Computed values

compound; space group; system; functional; remark; theoretical bandgap energy [eV]; measured
Cs2SeS2; Cmc21; -; HSE06 hybrid DFT; -; 2.23; -
(001) WCuO4 surface; P21/c; 10.5 Å film; N12; not the ground state; 0.41; bulk WCuO4 (P-1): band gap = 2.25 eV